Computed values

compound; space group; method; remark; result
ZnRh3; I4/mmm; DFT-PBEsol; -; volume per atom 13.4 Å³/atom
hcp Al; P63/mmc; HISS; -; wavenumber of the lowest-lying optical phonon at the Brillouin zone centre (negative if imaginary) 151.1 cm⁻¹
V5Fe; No. 123; MACE-MPA-0 (machine-learned potential); -; "isotropic shear modulus μ (Hill approximation) 69.31 GPa; VRH-averaged elastic modulus E 186.6 GPa; stiffness matrix element C11 315.4 GPa; stiffness matrix element C12 154.9 GPa; stiffness matrix element C13 144.9 GPa; stiffness matrix element C33 298.0 GPa"
Ti7VC4; No. 160; DFT-r2SCAN; doubtful; bulk resistivity at room temperature 56.9 uOhm cm